{"formula": "amorphous phase of In-Ga-Zn-O with 2:3:1 cation stoichiometry", "case": "In atom (bonded to 5 O; 3.89 Å from the defect) at an O vacancy (charge 0; the missing O was bonded to 2 Ga and 1 Zn; nearest metals Ga at 1.6 Å, Ga at 1.7 Å, Zn at 2.7 Å, Ga at 3.4 Å and Zn at 3.5 Å)", "xc": "DFT-r2SCAN", "remark": "not checked against measurements; a learned potential made the glass; with the core hole its sign may differ", "initial-state In 1s binding-energy shift (relative to its element's mean in the defect-free film) [eV]": -0.05, "initial-state In 1s binding-energy shift (relative to the same atom without the defect) [eV]": 0.03}
{"formula": "indium gallium oxide (amorphous, 2 In per 1 Ga)", "case": "In atom (bonded to 5 O; 3.58 Å from the defect) at interstitial H (charge -1; as a hydroxyl; nearest metals Ga at 2.3 Å, Ga at 2.4 Å, In at 2.6 Å, In at 2.8 Å and Ga at 3.0 Å)", "xc": "DFT-r2SCAN", "remark": "not checked against measurements; a learned potential made the glass; it may ionize in a larger cell; metals trap two of the electrons, and in HSE06 such forms are almost never as stable as charge +1; includes a lasting rearrangement of the glass; without the cell's charged background, about 0.2 eV higher per unit of positive charge; with the core hole its sign may differ", "initial-state In 1s binding-energy shift (relative to its element's mean in the defect-free film) [eV]": -0.24, "initial-state In 1s binding-energy shift (relative to the same atom without the defect) [eV]": 0.19}
{"formula": "indium zinc oxide (amorphous, 2 In per 1 Zn)", "case": "In atom (with a share of the trapped electrons; neighbours O at 2.14, 2.16, 2.21 and 2.62 Å; nearest metal Zn at 2.65 Å; 3.39 Å from the defect) at interstitial H (charge -1; as a hydroxyl; nearest metals Zn at 2.4 Å, Zn at 2.6 Å, In at 2.7 Å, In at 2.8 Å and In at 2.8 Å)", "xc": "DFT-r2SCAN", "remark": "not checked against measurements; a learned potential made the glass; it may ionize in a larger cell; metals trap two of the electrons, and in HSE06 such forms are almost never as stable as charge +1; without the cell's charged background, about 0.2 eV higher per unit of positive charge; with the core hole its sign may differ", "initial-state In 1s binding-energy shift (relative to its element's mean in the defect-free film) [eV]": 0.20, "initial-state In 1s binding-energy shift (relative to the same atom without the defect) [eV]": -0.17}
{"formula": "indium gallium oxide (amorphous, 1 In per 1 Ga)", "case": "In atom (with a share of the trapped electrons; neighbours O at 2.07, 2.25, 2.27 and 2.30 Å; nearest metal In at 2.75 Å; 1.87 Å from the defect) at an O vacancy with one H 2.5 Å away (charge -1; as H on metal; the missing O was bonded to 3 In; the metals nearest to the vacant site are In at 1.6 Å, In at 1.9 Å, In at 2.2 Å, Ga at 3.2 Å and In at 3.5 Å)", "xc": "DFT-r2SCAN", "remark": "not checked against measurements; a learned potential made the glass; metals trap two of the electrons, and in HSE06 such forms are almost never as stable as charge +1; without the cell's charged background, about 0.2 eV higher per unit of positive charge; with the core hole its sign may differ", "initial-state In 1s binding-energy shift (relative to its element's mean in the defect-free film) [eV]": 0.46, "initial-state In 1s binding-energy shift (relative to the same atom without the defect) [eV]": 0.20}
{"formula": "indium zinc oxide (amorphous, 5 In per 1 Zn)", "case": "In atom (bonded to 5 O; 3.08 Å from the defect) at an O vacancy holding one H (charge -1; as H on metal; the missing O was bonded to 3 In; nearest metals In at 1.8 Å, In at 2.1 Å, In at 2.4 Å, In at 3.4 Å and In at 3.6 Å)", "xc": "DFT-r2SCAN", "remark": "not checked against measurements; a learned potential made the glass; it may ionize in a larger cell; metals trap two of the electrons, and in HSE06 such forms are almost never as stable as charge +1; without the cell's charged background, about 0.2 eV higher per unit of positive charge; with the core hole its sign may differ", "initial-state In 1s binding-energy shift (relative to its element's mean in the defect-free film) [eV]": 0.10, "initial-state In 1s binding-energy shift (relative to the same atom without the defect) [eV]": -0.01}
{"formula": "amorphous In-Ga-Zn oxide (In:Ga:Zn = 2:1:3)", "case": "In atom (bonded to 5 O; to 6 O without the defect; 2.50 Å from the defect) at an O vacancy (charge 0; the missing O was bonded to 2 In and 2 Zn; nearest metals Zn at 1.4 Å, In at 1.8 Å, Zn at 1.9 Å, In at 2.5 Å and In at 3.5 Å)", "xc": "DFT-r2SCAN", "remark": "not checked against measurements; a learned potential made the glass; with the core hole its sign may differ", "initial-state In 1s binding-energy shift (relative to its element's mean in the defect-free film) [eV]": 0.03, "initial-state In 1s binding-energy shift (relative to the same atom without the defect) [eV]": 0.14}
{"formula": "amorphous phase of In-Ga-Zn-O with 10:1:1 cation stoichiometry", "case": "In atom (bonded to 5 O; 3.54 Å from the defect) (the lower in shift of 2 such) at an O vacancy (charge 0; the missing O was bonded to 3 In and 1 Ga; nearest metals Ga at 1.7 Å, In at 1.9 Å, In at 2.4 Å, In at 2.9 Å and In at 3.5 Å)", "xc": "DFT-r2SCAN", "remark": "not checked against measurements; a learned potential made the glass; with the core hole its sign may differ", "initial-state In 1s binding-energy shift (relative to its element's mean in the defect-free film) [eV]": -0.10, "initial-state In 1s binding-energy shift (relative to the same atom without the defect) [eV]": -0.03}
{"formula": "amorphous InGaZnO4 (cooled at 3 K/ps)", "case": "In atom (bonded to 5 O; to 6 O without the defect; 2.00 Å from the defect) at an O vacancy (charge +2; the missing O was bonded to 2 In and 1 Ga; nearest metals In at 2.0 Å, Ga at 2.1 Å, Ga at 2.5 Å, In at 2.7 Å and Ga at 3.3 Å)", "xc": "DFT-r2SCAN", "remark": "not checked against measurements; a learned potential made the glass; without the cell's charged background, about 0.2 eV higher per unit of positive charge; with the core hole its sign may differ", "initial-state In 1s binding-energy shift (relative to its element's mean in the defect-free film) [eV]": 0.60, "initial-state In 1s binding-energy shift (relative to the same atom without the defect) [eV]": 0.26}